W₃Se₃S₂Te in Cm, no. 8, [100], [010] shear strain component = +6.75%
functional: HSE06+D3
mean distance to the nearest neighbour: 2.448 Å
shortest distance from Se to its first shell of neighbours: 2.486 Å
longest distance from Se to its first shell of neighbours: 2.556 Å

LiN₃ in R3̄m, no. 166, [0001], [11̄00] shear strain component = +1.12%
functional: GGA-PBEsol
mean distance to the nearest neighbour: 1.439 Å
shortest distance from Li to its first shell of neighbours: 2.213 Å
longest distance from Li to its first shell of neighbours: 2.230 Å

BaCa3S4 in Cmmm, on the lattice of SrCa3S4
functional: HSE
mean distance to the nearest neighbour: 2.842 Å
mean distance from the Ba site to its 6 nearest neighbours: 3.006 Å

GaInAu₂Te₄ in I4̄2m, no. 121, using the Ag₂InGaTe₄ cell parameters
functional: GGA-PBEsol
mean distance to the nearest neighbour: 2.705 Å
mean distance from the Au site to its 4 nearest neighbours: 2.705 Å

SnCd₃Si₂O₈ in C2/m, no. 12, using the Mg₃SnSi₂O₈ cell parameters
functional: HSE
mean distance to the nearest neighbour: 1.777 Å
mean distance from the Cd site to its first shell of neighbours: 2.205 Å

Al₃CuPt₄ in P2/m, no. 10, using the Ag₄CuAl₃ cell parameters
functional: r²SCAN
mean distance to the nearest neighbour: 2.665 Å
mean distance from the Pt site to its 12 nearest neighbours: 2.830 Å

Ga₂AlN₃ in Cmc2₁, no. 36, ε = -4.5% along [001], all other strain components zero
functional: GGA-PBEsol
mean distance to the nearest neighbour: 1.880 Å
shortest distance from N to its first shell of neighbours: 1.859 Å
longest distance from N to its first shell of neighbours: 1.925 Å

ZnRu₂W in P4/mmm, no. 123, using the WCo₂Zn cell parameters
functional: GGA-PBEsol
mean distance to the nearest neighbour: 2.499 Å
mean distance from the Ru site to its 12 nearest neighbours: 2.581 Å

rh-In₂O₃, [0001], [11̄00] shear strain component = +0.75%
functional: HSE
mean distance to the nearest neighbour: 2.126 Å
shortest distance from O to its first shell of neighbours: 2.125 Å
longest distance from O to its first shell of neighbours: 2.265 Å

GaScY₆N₈ in P2/m, no. 10, +3% biaxial (001) strain at constant perpendicular cell length
functional: r²SCAN
mean distance to the nearest neighbour: 2.401 Å
shortest distance from Sc to its first shell of neighbours: 2.342 Å
longest distance from Sc to its first shell of neighbours: 2.417 Å

In₄Ag₅Ni in C2/m, no. 12, +2.4% biaxial (001) strain at constant perpendicular cell length
functional: r²SCAN
mean distance to the nearest neighbour: 2.720 Å
shortest distance from Ni to its first shell of neighbours: 2.622 Å
longest distance from Ni to its first shell of neighbours: 2.790 Å

GaTlTe₂ in Ama2, no. 40, using the CsGaTe₂ cell parameters
functional: HSE
mean distance to the nearest neighbour: 2.806 Å
mean distance from the Tl site to its 12 nearest neighbours: 4.261 Å